Calculated properties

Formula & Space group & System & Functional & Remark & Result & measured \\
\hline
ferroelectric LiNbO3 & R3c & In substituting for Li, 1 in 8 & r²SCAN & doubtful: the moment doesn't fit the electron count, so bands are partly filled on this k-mesh & calculated widest band gap in the vicinity of the Fermi level 3.406 eV; calculated ε(lowest unoccupied) − ε(highest occupied) 0.000 eV & undoped LiNbO3 (R3c): band gap = 4.0 eV (approximate) \\
SrH4N2 & I41/amd, #141 & (110) slab, 5.8-Å-thick slab & PBEsol & - & CBM depth below vacuum 1.82 eV & - \\
GaIn3Se3S & - & Pb substitutional on Ga in a sheet, 1/4 substitution & WC & doubtful: it includes the strain energy of another functional's geometry & ΔE_sub 1.30 eV & - \\
SnAgTlFCl5 & Imm2, #44 & - & PBEsol & - & theoretical density 4.071 g cm⁻³; mean nearest-neighbor separation 2.428 Å; cell parameter a 7.010 Å; lattice parameter b 7.310 Å; lattice parameter c 9.984 Å; mean separation ⟨d⟩ between thallium and its 12 closest neighbors 3.508 Å & - \\
Pd5Zr3 & P4/mmm, #123 & (110) slab, 9.7-Å-thick slab & PET-MAD-S 1.6 (machine-learned potential) & - & E_surf 1.57 J m⁻² & - \\
Mo4Ta5 & I4/mmm, #139 & (110) slab, 20.4-Å-thick slab & mBEEF & - & vacuum work function 4.69 eV & - \\
AlGaBN3 & Cc, #9 & neutral Al antisite on the B site, 36-atom simulation cell, with respect to the elemental phases & r²SCAN+rVV10 & doubtful: it includes the strain energy of another functional's geometry & formation energy E_f -0.86 eV & - \\
CdI2-type HfS2 & - & Re substitutional on Hf, 1/9 substitution & r²SCAN+rVV10 & - & cell parameter a 3.601 Å; lattice parameter c 5.883 Å; ⟨d⟩ from the doped site to its 6 NNs 2.454 Å; relative change in volume per atom -1.589 % & - \\
AuRh2La5 & Fmmm, #69 & neutral Au antisite on the Rh site (site 1 of 2), 32-atom simulation cell, with respect to the elemental phases & HSE06 & doubtful: it includes the strain energy of another functional's geometry & formation energy E_f 0.45 eV & - \\
Al5CoCr & P4/mmm, #123 & neutral vacancy on the Al sublattice (12-fold site), 28-atom simulation cell, with respect to the elemental phases & PBEsol & - & formation energy E_f 1.25 eV & - \\
Al2CuO4 & I41/amd, #141 & Si substitutional on Al, 1/8 substitution & r²SCAN & - & mean density of states in a window of roughly ±0.4 eV centred on EF 0.246 states/eV per atom; spin polarization P close to the Fermi level -96.35 %; total spin magnetic moment of the cell 3 Bohr magnetons; maximum local spin moment 0.573 Bohr magnetons & - \\
V2HfO7 & Pa-3, #205 & C substitutional on O (next to 2 V), 1/28 substitution & optB88-vdW & doubtful: differences from other cells or methods may come from unequal k-meshes, smearings or other settings & maximum local spin moment 1.392 Bohr magnetons & - \\
Ba4AsP & P4/mmm, #123 & (101) slab, 8.8-Å-thick slab & r²SCAN+D3(BJ) & - & VBM depth below vacuum 1.88 eV & - \\
WNbS4 & R3m, #160 & - & rVV10 & - & mean density of states in a window of roughly ±0.4 eV centred on EF 0.378 states/eV per atom & - \\
W3V2N5 & P-6m2, #187 & Ti substitutional on vanadium, 1/8 substitution & HSE06 & doubtful: it includes the strain energy of another functional's geometry & ΔE_sub -1.44 eV & - \\
InZnZr4 & C2/m, #12 & (110) slab, 14.5-Å-thick slab & r²SCAN & - & E_surf 1.57 J m⁻² & - \\
ZnRhTi & P-3m1, #164 & - & PBEsol & - & mean density of states in a window of roughly ±0.4 eV centred on EF 0.576 states/eV per atom & - \\
Ta2AlLaO8 & Cm, #8 & neutral vacancy on the Ta sublattice (site 1 of 2), supercell of 24 atoms & HSE06 & - & calculated widest band gap in the vicinity of the Fermi level 2.776 eV; calculated ε(lowest unoccupied) − ε(highest occupied) 1.891 eV; total spin magnetic moment of the cell 1 Bohr magnetons; maximum local spin moment 0.744 Bohr magnetons & - \\
TiZr2Se6 & P-31m, #162 & 2D sheet, 1L nanosheet & r²SCAN+D3(BJ) & - & calculated minimum vertical band gap 0.850 eV & - \\
NaZnAsO4 & I-4 & (100) surface, 12.8 Å film & r²SCAN & - & CBM depth below vacuum 4.04 eV & - \\
Nb2YO6 & C2/m, #12 & - & PBEsol & without LO-TO splitting & ω_max(Γ) 774 cm^-1 & - \\
Sr2SbBr & I41/amd & (101) surface, 11.6 Å film & r²SCAN+SOC & - & calculated minimum vertical band gap 1.569 eV & - \\
Bi2CaF8 & I4/mmm, #139 & - & WC & - & average electron effective mass 0.58 mₑ & - \\
Au2MgCa & R-3m, #166 & (11-20) slab, 4.7-Å-thick slab & r²SCAN & - & mean density of states in a window of roughly ±0.2 eV centred on EF 0.430 states/eV per atom & - \\
In2Ir2La & I4/mmm, #139 & (100) slab, 6.4-Å-thick slab & PET-MAD-S 1.6 (machine-learned potential) & - & E_surf 1.28 J m⁻² & - \\
Ga4B2N4AsP & Cm, #8 & - & PBEsol & - & heat of formation -0.40 eV/atom & - \\
In2NiIrMg4 & P-6m2, #187 & Al substitutional on Mg (next to 3 In, 3 Ir, 4 Mg and 1 Ni), 6.25% Al substitution & vdW-DF3-opt2 & - & mean density of states in a window of roughly ±0.4 eV centred on EF 0.448 states/eV per atom & - \\
Ga4In7Sr3 & P-1, #2 & - & r²SCAN & - & mean density of states in a window of roughly ±0.4 eV centred on EF 0.329 states/eV per atom & - \\
AgPd2Hf & P4/mmm, #123 & - & PBEsol & without LO-TO splitting & ω_max(Γ) 188 cm^-1 & - \\
Cu2TeCl6 & R-3, #148 & 2D sheet, N = 2 layers & mBEEF & - & VBM depth below vacuum 6.19 eV & - \\
NiBa2Si3 & P-62m, #189 & Sb substitutional on Si (site 1 of 2), 1/18 substitution & r²SCAN & - & cell parameter a 11.48 Å; lattice parameter c 3.894 Å; ⟨d⟩ from the doped site to its 4 NNs 2.663 Å; relative change in volume per atom 0.972 % & - \\
AlZn2Sr4Si5 & P-6m2, #187 & Hg substitutional on Zn, 1/6 substitution & HSE06 & doubtful: the cells may differ in a second way, such as a distortion that only some of them made, so their differences needn't come from the stated change & ΔE_sub 0.05 eV & - \\